First-principles data

Task: estimate the TPSS result for Ag2NiSn [Pmmn, no. 59].
Answer: D(E) averaged from about 0.2 eV below to about 0.2 eV above EF 0.398 states/eV per atom

Task: estimate the PBE result for Zr2CoAg [Amm2] (-1% biaxial strain in the (010) plane).
Answer: D(E) averaged from about 0.2 eV below to about 0.2 eV above EF 0.904 states/eV per atom, average Fermi velocity 2.187 10⁵ m/s, E_strained − E_unstrained 1.898 meV atom⁻¹ and average in-plane normal stress (+ tensile, − compressive) -1.330 GPa